r²SCAN predicts that tetragonal PtNiCu₃Al₅ (P4mm, tetragonal) has a volume per atom of 13.0 A^3/atom.

HSE06 predicts that rhombohedral RbIBr₂ (R3̄m, rhombohedral) (-1.2% [0001] uniaxial strain) has a volume per atom of 55.7 A^3/atom.

PBEsol predicts that tetragonal TiTaNiCu₂ (P4/nmm, tetragonal) (-3.6% (110) biaxial strain) has a volume per atom of 12.8 A^3/atom.

PBEsol gives Ir2Co7Ni (P3m1) (at 20 GPa) a volume per atom of 10.6 A^3/atom.